First-principles data

Calculations on free-standing 2H-WS2 ML with Y at one W site and an H atom adsorbed beside it with r2SCAN+rVV10+SOC (remark: the same atoms are lower as another defect; such values missed their lab check) yield a transition level above valence band (-1/-2) of 1.72 eV, a transition level below conduction band (-1/-2) of -0.01 eV and a transition level relative to the vacuum level (-1/-2) of -4.00 eV. Calculations on decohesion at a (100) layer of rhodium atoms substituting for copper in Cu (Fm-3m) (Rh areal density 3.92 nm⁻², i.e. 1 per 4 in-plane primitive cells, uncharged cell, interlayer spacing 1.79 Å at the cut) with r2SCAN meta-GGA (remark: this method missed its lab check) yield a change in the relaxed work of separation per Rh atom (its segregation energy from the crystal to the new surface, negative if it embrittles) of 0.37 eV and a relative change in the relaxed work of separation (from the pure crystal's) of 6.7 %.